{"formula": "Zn adatom on free-standing 1H-TaS2 monolayer with a Ta monovacancy", "case": "most stable binding configuration", "xc": "rev-vdW-DF2", "distance from the sheet's mid-plane [Å]": 1.42, "Bader effective charge of Zn, positive for electron loss [e]": 0.80, "Hirshfeld spin population of Zn, N↑ − N↓ [μ_B]": 0.00, "total spin moment of the cell [μ_B]": 0, "nearest-neighbour Zn–S distance [Å]": 2.25}
{"formula": "an isolated pair of neutral Ni and Bi atoms", "case": "lowest electronic state found, positive if the Bi end is positive", "xc": "scalar-relativistic r²SCAN", "permanent dipole moment (PDM) at R = 0.35 Å [D]": -2.59, "permanent dipole moment (PDM) at R = 0.4 Å [D]": -1.80, "permanent dipole moment (PDM) at R = 0.45 Å [D]": -4.23, "permanent dipole moment (PDM) at R = 0.5 Å [D]": -4.38, "permanent dipole moment (PDM) at R = 0.6 Å [D]": -2.74, "permanent dipole moment (PDM) at R = 0.7 Å [D]": -1.17}
{"formula": "amorphous InGaZnO4 with 6.9 OH per nm²", "case": "surface O atom (bonded to 2 H and In; donating an H bond to Cl, donating an H bond to O; 0.2 Å above the adsorbate-free surface's top heavy atom) beside intact adsorbed BCl3, coverage 0.86 per nm²", "xc": "PBEsol ΔSCF on r²SCAN+rVV10 geometries", "remark": "its lab check passed, but had no case like this; one small patch, and a learned potential made the glass; the surface is metastable, as it has a lower form; a bond of the surface opens", "O 1s BE (vs. E_vac of the adsorbate-free surface, one-point calibration to experiment) [eV]": 538.30, "O 1s relative binding energy (substrate line set to zero) [eV]": 3.66}
{"formula": "gas-phase abstraction Ru(EtCp)2 + CH3 → Ru(cyclo[C(CH2CH2)CHCHCHCH])(EtCp) + CH4", "xc": "transition-state theory with Eckart tunneling on ωB97M-V//ωB97X-D3(BJ)", "remark": "not checked against measurements", "log₁₀[k∞(100 °C)/(cm³ molec⁻¹ s⁻¹)]": -19.8, "log₁₀[k∞(200 °C)/(cm³ molec⁻¹ s⁻¹)]": -18.6, "log₁₀[k∞(300 °C)/(cm³ molec⁻¹ s⁻¹)]": -17.7, "log₁₀[k∞(400 °C)/(cm³ molec⁻¹ s⁻¹)]": -17.0}
{"formula": "CH2CH* dissociation to CH2* + CH* on RuAl(100)-Al", "xc": "RPBE//rev-vdW-DF2", "remark": "not checked against measurements", "reaction energy E_rxn, non-interacting separate adsorbates [eV]": 0.85}
{"formula": "amorphous In-Ga-Zn oxide (In:Ga:Zn = 1:1:2)", "case": "O atom (bonded to 1 Ga and 2 Zn at 1.82 to 2.03 Å), defect-free, quenched sample 3", "xc": "HSE06 on r²SCAN geometries", "remark": "such values missed their lab check; a learned potential made the glass", "nuclear quadrupole coupling constant C_Q of ¹⁷O [MHz]": 5.29}
{"formula": "a free-standing (01-12) film of 8 cation layers cut from α (corundum, R-3c) Ga2O3", "case": "indexed on a 5.0 × 5.0 × 13.4 Å cell, with 1 H2O taken up on each face per 27 Å² cell", "xc": "r²SCAN+rVV10", "remark": "not checked against measurements; sensitive to the arrangement of H; the k-mesh can miss a band edge", "Eea relative to the bulk conduction-band edge (mean of both sides) [eV]": 3.57}
{"formula": "CH3 adlayer on the Ru(10-11) surface", "case": "cell cross-section 0.93 nm^2", "xc": "r²SCAN+rVV10//rev-vdW-DF2", "adsorption energy per adsorbate averaged over the adlayer, 10.8 per square nanometre, negative if bound [eV]": -1.82}
{"formula": "hydroxylated (-111) surface of monoclinic HfO2 with 2.3 terminal and 2.3 bridging OH groups per nm²", "case": "O atom (in C2H7HfO3; bonded to H and Hf) of the adsorbed product of the step O-Hf(OMe)3* + H2O → O-Hf(OH)(OMe)2* + MeOH (earlier: Hf(OMe)4 monomer binds at O-H and loses OMe as MeOH), adsorbed at an areal density of 0.76/nm²", "xc": "r²SCAN ΔSCF on r²SCAN+rVV10 geometries", "remark": "not checked against measurements; the product may have lower forms", "O 1s CLS relative to O coordinated to 2 H in an isolated H2O molecule [eV]": -2.87, "initial-state contribution to the oxygen 1s chemical shift from oxygen with 2 bonded hydrogen neighbours in H2O vapour [eV]": -0.01, "electronic relaxation part of the oxygen 1s XPS shift, referenced to O attached to 2 H in H2O vapour [eV]": -2.86}
{"formula": "amorphous Al2O3 with 7.2 OH per nm²", "case": "etch step *Al + *OH + HF(g) + NH3(g) → *Al-F + H2O(g) + NH3(g) (HF turning OH into H2O, with NH3 as the proton's relay), 1.11 nm² cell", "xc": "ωB97M-V//r²SCAN+rVV10", "remark": "not checked against measurements; a barrierless path may exist; one patch of a glass that a learned potential made; the surface is metastable, as it has a lower form", "activation barrier relative to the adsorbed state [eV]": 0.32, "ΔETS (relative to the separated reactants) [eV]": -1.21, "reverse barrier height referenced to the adsorbed products [eV]": 0.49, "largest cumulative energy rise from any state to a later one on the reaction and desorption pathway [eV]": 1.07}
{"formula": "decomposition of chemisorbed or physisorbed SiClF2 to surface-bound SiF2 and Cl on Co/Si-terminated CoSi2(110)", "xc": "rev-vdW-DF2", "remark": "not checked against measurements", "reaction energy E_rxn, non-interacting separate adsorbates [eV]": 0.09}
{"formula": "the gas-phase ligand exchange Ga(C2H5)3 + BH3 → GaH(C2H5)2 + BH2CH2CH3", "xc": "ωB97X-D3(BJ)", "length of the reacting Ga–C bond in the first reactant [Å]": 1.98, "Mayer bond order of the first reactant's reacting gallium–carbon bond": 1.01, "Hirshfeld charge q_Ga in reactant 1 [e]": 0.50, "d(B–H) of the reacting bond in the second reactant [Å]": 1.20, "Mayer bond order of the second reactant's reacting boron–hydrogen bond": 0.98, "Hirshfeld partial charge on the B atom of the second reactant [e]": 0.18}
{"formula": "bare C54-TiSi2(001)", "case": "reaction Ru(tmm)(CO)3 → Ru(tmm)(CO)2* + CO* (Ru(tmm)(CO)3 = tricarbonyl(trimethylenemethane)ruthenium) at a full inhibitor layer of acetylacetone (enol) (bound by Hacac → C5H7O2* + H*; 2.6 per nm²), 1.57 nm² cell, gas at 10 Pa", "xc": "transition-state theory on rev-vdW-DF2//r²SCAN+rVV10", "remark": "not checked against measurements; a higher saddle may lie on the way; from a constrained structure, not a true saddle; other bonds change too; the inhibitors move aside, over an unknown barrier; the product can fall back, so it assumes a further step that takes 1 s; the slab has a lower form; with estimated vibrations", "log10 of the net rate per site in s⁻¹ at 150 °C, for this reaction in the absence of competing ones": -34.4, "log10 of the net rate per site in s⁻¹ at 250 °C, for this reaction in the absence of competing ones": -30.8, "log10 of the net rate per site in s⁻¹ at 350 °C, for this reaction in the absence of competing ones": -28.3}
{"formula": "reaction Rh(MeCp)(chd)* + O* → Rh(chd)* + cyclo[C(CH3)(O)CHCHCHCH]* on Rh(111)", "case": "chd: 1,3-cyclohexadiene", "xc": "harmonic transition-state theory on r²SCAN+rVV10//rev-vdW-DF2", "remark": "the same calculation in rev-vdW-DF2 missed its lab check on barriers; the path may rise further; only an estimate, as no saddle converged; the slab's lower magnetic state isn't used", "200 °C forward rate constant per site at unit coverages, log10(k/s⁻¹)": 9.3, "300 °C forward rate constant per site at unit coverages, log10(k/s⁻¹)": 9.7, "400 °C forward rate constant per site at unit coverages, log10(k/s⁻¹)": 10.1, "log10(k_rev/s⁻¹) at 300 °C, per site at unit coverages": 0.3}
{"formula": "hydroxylated (101) face of α-cristobalite SiO2 with 4.9 OH nm⁻² present as single silanols", "case": "band of the O-H stretch of hydrogen-bonded OH bonded to Si (the lower in wavenumber of 2 such; one mode per cell) at the reacting site before the step O-Hf(C5H5)(NMe2)2* → O-HfH(C5H5)(NMe2)* + MeN=CH2 (earlier: HfCp(NMe2)3 binds at O-H and loses NMe2 as HNMe2), supercell cross-section 1.6 nm²", "xc": "GGA-PBEsol", "remark": "not checked against measurements", "out-of-plane IR intensity per cell [km/mol]": 830}
{"formula": "adsorbate-free Co(0001)", "case": "surface Co atom (bonded to 9 Co, and to N and 3 Si of the adsorbate; level with the adsorbate-free surface's top heavy atom) beside reacted trisilylamine (split into H8NSi3 (on Co) and H (on Co)), adsorbed at an areal density of 1.19/nm²", "xc": "PBEsol ΔSCF on r²SCAN+rVV10 geometries", "remark": "its lab check passed, but had no case like this; its calibration, in a metal, may not carry over; other products may be lower; about the mean of a spin-split line", "cobalt 2p3/2 electron binding energy below the Fermi level after calibration against a single experimental peak [eV]": 778.33}
{"formula": "one Ga atom on free-standing pristine monolayer 1T-PtS2", "xc": "HSE06+rVV10 on r²SCAN+rVV10 geometries", "remark": "not checked against measurements; a trap on the path costs more to leave", "barrier to cross the sheet from its landing position [eV]": 2.39}
{"formula": "a free-standing (101) film of 5 cation layers cut from tetragonal (P42/nmc) ZrO2", "case": "indexed on a 3.6 × 3.6 × 5.2 Å cell, with 1 HF taken up on each face per 45 Å² cell", "xc": "r²SCAN+rVV10", "remark": "not checked against measurements", "CN_eff (cation layer 1 from the surface, two-face average)": 5.9, "CN_eff (cation layer 2 from the surface, two-face average)": 6.7, "CN_eff (cation layer 3 from the surface, two-face average)": 6.7}
{"formula": "niobium trialuminide", "sg": "I4/mmm", "case": "D0_22 structure, 0.2 at.% excess Al", "xc": "RPBE + transition-state theory with r²SCAN vibrations", "remark": "the same calculation in r2SCAN missed its lab check on diffusion in compounds; leaves out a mechanism that could be faster; a lower path may exist", "Ea(Nb, ⊥ c, 300 °C) for net transport, non-tracer [eV]": 4.18, "lg(D⊥c/(cm²/s)) of Nb, net-transport non-tracer diffusivity, T = 100 °C": -58.2, "lg(D⊥c/(cm²/s)) of Nb, net-transport non-tracer diffusivity, T = 300 °C": -38.6, "lg(D⊥c/(cm²/s)) of Nb, net-transport non-tracer diffusivity, T = 400 °C": -33.1}
{"formula": "(2×2)-O_fcc/Ir(111) at θ_O = 0.25", "case": "Cl atom (bonded to Si, and to Ir of the surface) of intact adsorbed SiMe3Cl, adsorbed at an areal density of 0.98/nm²", "xc": "r²SCAN ΔSCF on r²SCAN+rVV10 geometries", "remark": "not checked against measurements; at best metastable, as a reacted form is lower", "core-level Cl 2p3/2 binding-energy shift (relative to Cl bonded to Si in gaseous SiMe3Cl, after adding the adsorbate-free surface's work function) [eV]": -0.41, "initial-state part of the Cl 2p3/2 shift (relative to Cl bonded to Si in gaseous SiMe3Cl, after adding the adsorbate-free surface's work function) [eV]": 2.17, "final-state (screening) part of the Cl 2p3/2 shift (relative to Cl bonded to Si in gaseous SiMe3Cl, after adding the adsorbate-free surface's work function) [eV]": -2.58}
{"formula": "the gas-phase dissociative electron attachment e⁻ + SeO2Br → SeOBr⁻ + O", "xc": "r²SCAN-D4//ωB97X-D3(BJ)", "remark": "not checked against measurements; a ground state's spin is unsure", "0 K thermochemical threshold energy [eV]": 0.51}
{"formula": "wz-Zn0.67Mg0.33O with 2.08% of the O sites vacant and no compensating defects", "case": "unstressed single-domain crystal, disorder represented by a single Zn32Mg16O47 quasirandom cell", "xc": "r²SCAN", "remark": "the same calculation in r2SCAN+rVV10 missed its lab check", "33 component of the piezoelectric strain tensor d [pm/V]": 13.5, "31 component of the piezoelectric strain tensor d [pm/V]": -6.2, "15 component of the piezoelectric strain tensor d [pm/V]": -9.6, "d33,f piezo coefficient of a clamped thin film (c-axis direction) [pm/V]": 7.01}
{"formula": "thermal ALD of RhAl on Al/Rh-terminated RhAl(110) from RhF6, then AlH(CH3)2", "case": "doses: 10 Pa for 2 s then 100 Pa for 10 s, with 5 s purges", "xc": "a mean-field microkinetic model on r²SCAN+rVV10//rev-vdW-DF2 (worse than guessing on published processes)", "remark": "this model missed its lab check; saturation is unsure, as dense layers rebuild the surface; growth, with solid C favoured; the co-reactant alone keeps depositing its own metal; may be a numerical spike", "net per-cycle Al growth at 300 °C [atoms/nm²]": 3.5, "net per-cycle Rh growth at 300 °C [atoms/nm²]": 3.7}
{"formula": "wurtzite zinc(II) oxide", "case": "oxygen vacancy, charge 0, atom: O with 4 Zn at 1.96 to 1.98 Å, 5.2 Å from the defect", "xc": "HSE06 ΔSCF on r²SCAN geometries", "remark": "such values missed their lab check", "ΔBE(O 1s) vs. defect-free bulk [eV]": 0.03}
{"formula": "third transition state in the aqueous cleavage of the Ge-Si bond of GeH(OH)2-SiH3 (a cluster model of SiGe) by F⁻", "case": "3 further explicit waters, etchant at 1 mol/L, associative path; at this point: H transfer", "xc": "ωB97M-V/SMD//B3LYP-D4", "IAO charge on the central Ge atom [e]": 1.51, "charge of the departing Si atom in the intrinsic atomic orbital basis [e]": -0.04}
{"formula": "the aqueous equilibrium [Co(H2O)6]²⁺ + CO3²⁻ ⇌ [Co(CO3)(H2O)4] + 2 H2O", "case": "ligand, in any protonation state: carbonate", "xc": "PBE0-D3(BJ)/SMD//B3LYP-D4 with 12 explicit outer waters", "remark": "the same calculation in ωB97M-V/SMD missed its lab check; the method's mean absolute error on like measurements is 2.2 log units", "log10 K_assoc at T = 25 °C": 9.7}
{"formula": "CH3C(CH)O adsorbate on the Al/Co-terminated CoAl(110) facet", "xc": "rev-vdW-DF2", "q_Bader(ads) [e]": -1.27, "Δφ on adsorption at 0.91 nm² per adsorbate [eV]": -0.31, "ω_max of the adsorbate (harmonic) [cm^-1]": 3040}
{"formula": "the gas-phase ion-pair formation e⁻ + SeH(NHMe) → SeH⁻ + NHMe⁺ (rearranged) + e⁻", "xc": "PBE0-D3(BJ)//ωB97X-D3(BJ)", "remark": "not checked against measurements", "0 K thermochemical threshold energy [eV]": 6.15}
{"formula": "gaseous Nb(NtBu)Br⁻", "case": "quartet, anion of: bromo(tert-butylimido)niobium", "xc": "r²SCAN-D4//ωB97X-D3(BJ)", "remark": "the doublet is spin-contaminated, so the true gap may differ much", "electronic spin-state splitting E_doublet − E_quartet [eV]": 0.28}
{"formula": "polar orthorhombic (Pca21) Hf0.5Zr0.5O2 with Ti on 12.5% of the cation sites", "case": "mechanically free, single Hf14Zr14Ti4O64 SQS, monodomain, long axis as 1, polarization as 3, sign of P taken from the fluorite reference", "xc": "r²SCAN+rVV10", "remark": "not checked against measurements; functionals disagree widely", "d33,f piezo coefficient of a clamped thin film (c-axis direction) [pm/V]": -6.18}
{"formula": "Cl at the Σ19 (116)[1-10] symmetric tilt grain boundary in bcc Mo", "case": "one solute atom per 0.61 nm²", "xc": "r²SCAN", "remark": "only its sign was checked against measurements", "free-surface minus interface segregation energy per solute atom (Rice-Wang, negative = embrittling), with the most stable site on either fracture surface [eV]": -3.35, "ΔW_sep per unit area with the solute on its preferred fracture surface, at the most stable site [J/m^2]": -0.88}
{"formula": "wurtzite AlN alloyed with Zn and Hf at 16.7% and 16.7% of the cation sites, respectively", "case": "(0001) film, equibiaxial strain -3%, one SQS realization, cell contents Al32Zn8Hf8N48", "xc": "r²SCAN+rVV10", "remark": "this method missed its lab check", "high-frequency relative permittivity ε∞ perpendicular to c": 5.07, "ε∞,∥": 5.31}